DFT results

When Na3AlF6 (#14) is calculated with DD-RSH-CAM, the calculated band gap is 14.6 eV.
When ScSe3 (Cmcm) is calculated with optB86b-vdW, the calculated band gap is 0.0 eV.